Computed values

According to DFT (r2SCAN), the 15 non-hydroxyl O atoms (those within 4 Å of the defect) at two interstitial H from a split H2 (charge 0; as one H on metal and a hydroxyl; the metals nearest to either H are Zn at 1.6 Å, Zn at 2.4 Å, In at 2.5 Å, Zn at 2.6 Å and In at 2.7 Å) in amorphous indium-zinc oxide (2:1 In:Zn) (remark: not checked against measurements; a learned potential made the glass) has an average initial-state O 1s BE shift vs. the same atoms in the defect-free cell of -0.03 eV.